Compound & Space group & Theory & Result \\
\hline
HgCr2O7 & P3_2, no. 145 & r²SCAN+rVV10 & 15 component of the elastic stiffness tensor in Voigt notation 0.0 GPa \\
CaCr2O(PO4)2 & Pnma, no. 62 & r²SCAN+U & ⟨V_Bader⟩(Ca) 12.1 Å3; ⟨V_Bader⟩(Cr) 8.0 Å3; ⟨V_Bader⟩(P) 2.7 Å3; ⟨V_Bader⟩(O) 14.4 Å3 \\
Sc8Ni2Ir & C2/m, no. 12 & r2SCAN & ε2 at 0.5 eV excluding the intraband (Drude) term 46; ε2 at 0.75 eV excluding the intraband (Drude) term 36; ε2 at 1 eV excluding the intraband (Drude) term 26; ε2 at 1.25 eV excluding the intraband (Drude) term 22; ε2 at 1.5 eV excluding the intraband (Drude) term 21; ε2 at 2 eV excluding the intraband (Drude) term 17 \\
Zr5PdIn4 & P4/mmm & r2SCAN & Re(ε) at 633 nm 2.8; imaginary relative permittivity (2nk) at 633 nm 16 \\
Rb3Ge2TaO8 & P-3m1, no. 164 & HSE06 & calculated Eg 4.9 eV \\
Ba3Ag3In8 & Immm, no. 71 & r2SCAN & CIE L* 81; a* (CIELAB colour) 3; b* (CIELAB color) -5; metric chroma C*ab 6 \\
Ce3Au2Sb3 & P6_3/mmc, no. 194 & r²SCAN+rVV10 & ⟨V_Bader⟩(Ce) 22.5 Å3; ⟨V_Bader⟩(Au) 25.2 Å3; ⟨V_Bader⟩(Sb) 35.1 Å3 \\
Co3Ni7 & Amm2 & r2SCAN & net magnetization 1.1 μB/atom \\
Sr2Au3ZnGe4 & P-4m2, no. 115 & r2SCAN & formation energy -0.5 eV per atom \\
CoRuIr6 & P4/mmm, no. 123 & r2SCAN & electron occupation of the 3d subshell per cobalt atom 7.6; centre of gravity of the occupied Co 3d states with respect to the Fermi energy -2.78 eV; electron occupation of the 4d subshell per ruthenium atom 7.2; centre of gravity of the occupied Ru 4d states with respect to the Fermi energy -3.49 eV; electron occupation of the 5d subshell per iridium atom 7.8; centre of gravity of the occupied Ir 5d states with respect to the Fermi energy -3.79 eV \\
Ca4ReN5 & I4, no. 79 & r2SCAN & calculated min. direct gap (incl. SOC) 1.80 eV \\
Y2Au7Al12 & P-3 & r2SCAN & ε2 at 3 eV excluding the intraband (Drude) term 16; ε2 at 5 eV excluding the intraband (Drude) term 5.5 \\
PaTcH5 & Immm & r2SCAN & ε2 at 3 eV excluding the intraband (Drude) term 16; ε2 at 5 eV excluding the intraband (Drude) term 7.0 \\
Sr3AgSbO6 & R-3c, no. 167 & r2SCAN & energy separation between the two highest valence bands 0.00 eV \\
Pb4ScTa3O13 & R3m, no. 160 & r2SCAN & mean Bader charge on lead atoms 1.40 e; mean Bader charge on scandium atoms 2.15 e; mean Bader charge on tantalum atoms 3.04 e; mean Bader charge on oxygen atoms -1.30 e \\
K3CoH6 & Pnma, no. 62 & r²SCAN shifted to the HSE06 gap & energy at which direct absorption first reaches 1 per micrometre 4.42 eV; calculated absorption edge offset above Eg 0.16 eV; energy at which direct absorption first reaches 10 per micrometre 6.14 eV; direct contribution to the absorption coefficient at 589 nm 0.00 per μm; ideal solar cell efficiency for a 0.5 μm thick absorber with direct absorption only 0.0 % \\